{"formula": "reaction Ir(EtCp)(CO)2* → Ir(CO)2* + (EtCp)* on Ir(111) precovered with 1.9 (EtCp) per nm²", "case": "simulation cell of 1.61 nm² in the surface plane", "xc": "r²SCAN+rVV10//rev-vdW-DF2", "remark": "the same calculation in rev-vdW-DF2 missed its lab check on clean surfaces' barriers; an adsorbate's ring lies on the surface, and has nearly left its metal; the barrier may be too high, as the path starts above the reactants' lowest state", "activation barrier from the adsorbed reactant [eV]": 0.77}